Task: estimate the TPSS result for CdTlI$_{3}$ in Cmcm (remark: doubtful: it includes the strain energy of another functional's geometry).
Answer: E$_{f}$ -0.7 eV atom⁻¹

Task: estimate the DFT (PBE) result for GaCoEr$_{3}$S$_{7}$ in P6$_{3}$.
Answer: E$_{f}$ -1.7 eV atom⁻¹

Q: What does DFT (PBEsol) give for Al$_{3}$P$_{2}$Sb in P3m1?
A: The E$_{f}$ is -0.3 eV atom⁻¹.

Q: What does DFT (PBEsol) give for AgRbBr$_{2}$ in P$\bar{3}$m1?
A: The E$_{f}$ is -1.1 eV atom⁻¹.

Experiment gives Ga2O3 (β, monoclinic, C2/m) a formation enthalpy of -1089.1 kJ/mol.
Task: estimate the revTPSS result for α-Ga$_{2}$O$_{3}$ in R$\bar{3}$c (remark: doubtful: it includes the strain energy of another functional's geometry).
Answer: E$_{f}$ -1.9 eV atom⁻¹

Q: What does DFT-LDA give for Co3Pt2 in C2/m (remark: doubtful: it includes the strain energy of another functional's geometry)?
A: The E$_{f}$ is 0.0 eV atom⁻¹.

Task: estimate the r2SCAN meta-GGA result for MnCoCS in Pmn2$_{1}$ (remark: doubtful: it includes the strain energy of another functional's geometry).
Answer: E$_{f}$ 0.1 eV atom⁻¹

Q: What does DFT (PBE) give for Hf5Al2C3 in R-3m (remark: doubtful: it includes the strain energy of another functional's geometry)?
A: The E$_{f}$ is -0.8 eV atom⁻¹.